C-site Se (Se(C)) in antifluorite Mg2C (1 in every 16 substituted) was studied in HSE06 hybrid DFT (remark: doubtful: the moment doesn't fit the electron count, so bands are partly filled on this k-mesh), where its calculated maximum bandgap in the neighbourhood of the Fermi energy equals 0.832 eV, its calculated occupied-unoccupied gap equals 0.000 eV, its total spin moment m_s of the cell equals 1 Bohr magnetons and its largest atomic spin magnetic moment equals 0.009 Bohr magnetons. Within DFT-LDA, Al-site Pd (Pd(Al)) in hexagonal aluminum boride (AlB2) (space group No. 191) (1 in every 24 substituted) is found to have a density of electronic states g(E) within roughly 0.4 eV on either side of the Fermi level of 0.132 states/eV per atom.